formula & space group & case & method & remark & result & measured \\
\hline
Ca2NbN3 & Cmc21 & point defect C_N (5-fold site), doped with 8.33% carbon & r²SCANh & - & calculated max. energy gap near EF 1.649 eV; calculated gap between the highest occupied and lowest unoccupied levels 1.489 eV; net spin magnetization integrated over the cell 1 μB; maximum site-projected spin moment 0.485 μB & - \\
Sr2Pd4CuSi3 & P-4m2 & point defect Sb_Si (4-fold site), 1/12 substitution & HSE & doubtful: it includes the strain energy of another functional's geometry & substitutional energy -0.74 eV & - \\
aluminium antimonide (AlSb) & Cm & - & HSE & - & calculated energy band gap 0.00 eV & AlSb (F-43m): band gap = 1.6 eV (300 K) \\
HfZrInAl & P4mm & point defect Ge_Al, 1/8 substitution & GGA-PBEsol & - & substitutional energy -0.37 eV & - \\
ZnSiSb2 & I-42d & point defect As_Sb, 1/32 substitution & r²SCAN+SOC & doubtful: it includes the strain energy of another functional's geometry & substitutional energy -0.33 eV & - \\
Pt5Ni3 & P4/mmm & point defect Zn_Ni (site 1 of 2), doped with 16.7% zinc & GGA-PBEsol & doubtful & net spin magnetization integrated over the cell 5.751 μB & - \\
MgSnO2 & Pmm2 & - & MACE-MPA-0 (machine-learned potential) & doubtful: it includes the strain energy of another functional's geometry & E_f -1.90 eV/atom & - \\
Ta2Nb2As7P & P1 & - & GGA-PBEsol & - & isotropic aggregate VS 3.431 km s⁻¹; θD from the mean sound velocity 436.0 K & - \\